| Compound | Symmetry | Case | Theory | Remark | Result |
|---|---|---|---|---|---|
| hexagonal cobalt selenide (CoSe) | P6_3/mmc | (11-20) surface, 8.9 Å film | GGA-PBEsol | - | average distance from each atom to its closest neighbor 2.306 Å; z_max − z_min of the slab's atomic positions 7.240 Å; shortest interatomic distance 2.227 Å |
| Mn3Pt | P63/mmc | (0001) surface, 4.0 Å film | GGA-PBEsol | doubtful | average distance from each atom to its closest neighbor 2.316 Å; z_max − z_min of the slab's atomic positions 1.984 Å; shortest interatomic distance 2.250 Å |
| trigonal Ga3PAs2 | P3m1 | (11-20) surface, 7.9 Å film | GGA-PBEsol | - | average distance from each atom to its closest neighbor 2.384 Å; z_max − z_min of the slab's atomic positions 6.567 Å; shortest interatomic distance 2.321 Å |
| orthorhombic barium phosphide (Ba5P4) | Pnma | (001) surface, 8.4 Å film | GGA-PBEsol | - | average distance from each atom to its closest neighbor 2.917 Å; z_max − z_min of the slab's atomic positions 6.604 Å; shortest interatomic distance 2.252 Å |
| tetragonal Nb2VCN2 | I4/mmm | (110) surface, 4.3 Å film | r²SCAN | - | average distance from each atom to its closest neighbor 2.101 Å; z_max − z_min of the slab's atomic positions 2.534 Å; shortest interatomic distance 2.077 Å |
| trigonal Ga2NP | P3m1 | (11-20) surface, 3.5 Å film | GGA-PBEsol | - | average distance from each atom to its closest neighbor 1.940 Å; z_max − z_min of the slab's atomic positions 2.730 Å; shortest interatomic distance 1.824 Å |
| hexagonal hafnium carbide (HfC) | P6_3/mmc | (0001) surface, 11.6 Å film | GGA-PBE | - | average distance from each atom to its closest neighbor 2.223 Å; z_max − z_min of the slab's atomic positions 9.129 Å; shortest interatomic distance 2.223 Å |
| orthorhombic tantalum tungsten oxide (TaWO4) | Cmmm | (100) surface, 7.0 Å film | GGA-PBEsol | - | average distance from each atom to its closest neighbor 1.957 Å; z_max − z_min of the slab's atomic positions 6.853 Å; shortest interatomic distance 1.895 Å |
| monoclinic WMoSTe3 | Cm | atomically thin sheet, 2 layers | PBE+D3(BJ) | - | average distance from each atom to its closest neighbor 2.564 Å; vertical distance between the top and bottom atoms 10.55 Å; average interlayer distance d 6.777 Å |
| trigonal GeC5 | P3m1 | (11-20) surface, 5.5 Å film | r²SCAN | - | average distance from each atom to its closest neighbor 1.486 Å; z_max − z_min of the slab's atomic positions 6.064 Å; shortest interatomic distance 1.374 Å |
| orthorhombic intermetallic CuSn4 | Ccce | (110) surface, 5.6 Å film | GGA-PBEsol | - | average distance from each atom to its closest neighbor 2.662 Å; z_max − z_min of the slab's atomic positions 4.481 Å; shortest interatomic distance 2.642 Å |
| trigonal cesium platinum carbide (Cs2PtC2) | P-3m1 | (11-20) surface, 8.4 Å film | GGA-PBEsol | - | average distance from each atom to its closest neighbor 2.136 Å; z_max − z_min of the slab's atomic positions 5.615 Å; shortest interatomic distance 1.275 Å |
| orthorhombic iron cobalt boride (FeCoB2) | Amm2 | (010) surface, 7.2 Å film | GGA-PBE | - | average distance from each atom to its closest neighbor 1.939 Å; z_max − z_min of the slab's atomic positions 5.694 Å; shortest interatomic distance 1.767 Å |
| tetragonal intermetallic NbRuAl2 | I-4m2 | (100) surface, 5.9 Å film | GGA-PBEsol | - | average distance from each atom to its closest neighbor 2.633 Å; z_max − z_min of the slab's atomic positions 4.087 Å; shortest interatomic distance 2.529 Å |
| cubic intermetallic CuAu3 | Pm-3m | (111) surface, 6.9 Å film | GGA-PBEsol | - | average distance from each atom to its closest neighbor 2.752 Å; z_max − z_min of the slab's atomic positions 4.653 Å; shortest interatomic distance 2.717 Å |
| orthorhombic NiGe | - | (100) surface, 10.8 Å film | GGA-PBE | - | average distance from each atom to its closest neighbor 2.376 Å; z_max − z_min of the slab's atomic positions 10.07 Å; shortest interatomic distance 2.338 Å |
| tetragonal Ca3BN3 | P4/mmm | (110) surface, 12.5 Å film | GGA-PBEsol | - | average distance from each atom to its closest neighbor 1.885 Å; z_max − z_min of the slab's atomic positions 10.01 Å; shortest interatomic distance 1.353 Å |
| CoNiGeSi | Pmc21 | (010) surface, 11.6 Å film | r²SCAN | - | average distance from each atom to its closest neighbor 2.263 Å; z_max − z_min of the slab's atomic positions 10.34 Å; shortest interatomic distance 2.212 Å |
| tetragonal calcium zinc bismuth fluoride (CaZnBiF) | P4/nmm | (100) surface, 6.3 Å film | r²SCAN | - | average distance from each atom to its closest neighbor 2.463 Å; z_max − z_min of the slab's atomic positions 5.139 Å; shortest interatomic distance 2.188 Å |
| rhombohedral indium aluminum nitride (InAlN2) | R3m | (11-20) surface, 8.3 Å film | r²SCAN | - | average distance from each atom to its closest neighbor 1.912 Å; z_max − z_min of the slab's atomic positions 7.008 Å; shortest interatomic distance 1.803 Å |
| Fe2RhCo | P4/mmm | (110) surface, 8.2 Å film | GGA-PBEsol | - | average distance from each atom to its closest neighbor 2.429 Å; z_max − z_min of the slab's atomic positions 6.167 Å; shortest interatomic distance 2.339 Å |
| Zr2PdZn | P4/mmm | (110) surface, 7.1 Å film | GGA-PBEsol | - | average distance from each atom to its closest neighbor 2.793 Å; z_max − z_min of the slab's atomic positions 5.183 Å; shortest interatomic distance 2.738 Å |
| monoclinic Al2GeSiO7 | Cm | (010) surface, 7.9 Å film | GGA-PBEsol | - | average distance from each atom to its closest neighbor 1.722 Å; z_max − z_min of the slab's atomic positions 6.900 Å; shortest interatomic distance 1.599 Å |
| tetragonal cesium palladium iodide (Cs2PdI6) | I4/mmm | (100) surface, 4.6 Å film | r²SCAN | - | average distance from each atom to its closest neighbor 2.974 Å; z_max − z_min of the slab's atomic positions 3.754 Å; shortest interatomic distance 2.668 Å |